We ran r²SCAN+rVV10 on BaCrC [P4/nmm, no. 129] and found that its total magnetic moment per atom is 0.0 Bohr magnetons per atom.
We ran r²SCAN+rVV10 on RbGdSeS [R3m] and found that its total magnetic moment per atom is 0.0 Bohr magnetons per atom.
When Ba2AmTeO6 [R-3] is calculated with r²SCAN, the total magnetic moment per atom is 0.6 Bohr magnetons per atom.
We ran r²SCAN+rVV10 on NH4OsCl6 [P-1, no. 2] and found that its total magnetic moment per atom is 0.0 Bohr magnetons per atom.
We ran r²SCAN on MnFeAl12 [Amm2, no. 38] and found that its total magnetic moment per atom is 0.0 Bohr magnetons per atom.
When TiNbPt2 [P4/mmm] is calculated with r²SCAN, the total magnetic moment per atom is 0.0 Bohr magnetons per atom.
We ran r²SCAN on La8Sn5Bi [I-4, no. 82] and found that its total magnetic moment per atom is 0.0 Bohr magnetons per atom.
When Ba5Mn3O12F [P6_3/m, no. 176] is calculated with r²SCAN+U, the total magnetic moment per atom is 0.1 Bohr magnetons per atom.
We ran r²SCAN on K3Zn2IrO6 [C2/m] and found that its total magnetic moment per atom is 0.0 Bohr magnetons per atom.
When BaYSn [P4/nmm, no. 129] is calculated with r²SCAN, the total magnetic moment per atom is 0.0 Bohr magnetons per atom.
We ran r²SCAN+rVV10 on francisite-type BiCu3O2(SeO3)2Br and found that its total magnetic moment per atom is 0.2 Bohr magnetons per atom.
We ran r²SCAN on RuPd4Pt5 [P4/mmm, no. 123] and found that its total magnetic moment per atom is 0.0 Bohr magnetons per atom.
We ran r²SCAN on CrRh3 [P6_3/mmc, no. 194] and found that its total magnetic moment per atom is 0.0 Bohr magnetons per atom.
We ran r²SCAN on Co3NiPt4 [I4/mmm, no. 139] and found that its total magnetic moment per atom is 1.1 Bohr magnetons per atom.
We ran r²SCAN on Ac2MgNbO6 [P21/c] and found that its total magnetic moment per atom is 0.1 Bohr magnetons per atom.
When Ra2Ru7O18 [P-1, no. 2] is calculated with r²SCAN, the total magnetic moment per atom is 0.0 Bohr magnetons per atom.
When RaCuOsO5 [C2/c, no. 15] is calculated with r²SCAN+U, the total magnetic moment per atom is 0.0 Bohr magnetons per atom.
When C10H6Cd2Cl4CuN4O4 [C2/c] is calculated with r²SCAN+rVV10, the total magnetic moment per atom is 0.0 Bohr magnetons per atom.
When WCo5 [P-62m, no. 189] is calculated with r²SCAN, the total magnetic moment per atom is 1.1 Bohr magnetons per atom.
When BaTa(PO4)2 [C2/m] is calculated with r²SCAN, the total magnetic moment per atom is 0.0 Bohr magnetons per atom.
We ran r²SCAN on Li2TcO4 [I-42d, no. 122] and found that its total magnetic moment per atom is 0.1 Bohr magnetons per atom.
We ran r²SCAN+U on Na2PuBr6 [Pnnm, no. 58] and found that its total magnetic moment per atom is 0.4 Bohr magnetons per atom.
We ran r²SCAN on MnFe2Ir [P4/mmm, no. 123] and found that its total magnetic moment per atom is 0.5 Bohr magnetons per atom.
When Rb2CrF5 [Pnma, no. 62] is calculated with r²SCAN+U, the total magnetic moment per atom is 0.0 Bohr magnetons per atom.
When Gd3SbO7 [Cmcm, no. 63] is calculated with r²SCAN, the total magnetic moment per atom is 0.0 Bohr magnetons per atom.
We ran r²SCAN on BaSrRu2O8 [R-3, no. 148] and found that its total magnetic moment per atom is 0.0 Bohr magnetons per atom.
We ran r²SCAN+U+rVV10 on Cs2NaNiBr6 [P-3m1, no. 164] and found that its total magnetic moment per atom is 0.1 Bohr magnetons per atom.
When Tl6MnBr8 [Fm-3m, no. 225] is calculated with r²SCAN+U+rVV10, the total magnetic moment per atom is 0.0 Bohr magnetons per atom.
When Ti5WMn4 [P4/mmm] is calculated with r²SCAN, the total magnetic moment per atom is 0.0 Bohr magnetons per atom.
When AlPaVO6 [P312] is calculated with r²SCAN, the total magnetic moment per atom is 0.1 Bohr magnetons per atom.
When Tl2Mn2InSe6 [C2/m, no. 12] is calculated with r²SCAN+rVV10, the total magnetic moment per atom is 0.6 Bohr magnetons per atom.
We ran r²SCAN on Rh2FeIn [P4/mmm, no. 123] and found that its total magnetic moment per atom is 0.0 Bohr magnetons per atom.